compound, space group, functional, magnetization M [Bohr magnetons per atom]
ScNbNi2Sn2, P-4m2, DFT (r2SCAN), 0.00
ZrCo5, F-43m, DFT-PBE, 1.11